[DFT-PBEsol] NbIr2Rh (space group P4/mmm), neutral C interstitial, 32-atom cell: average DOS within approximately ±0.4 eV of the Fermi level = 0.460 states/eV per atom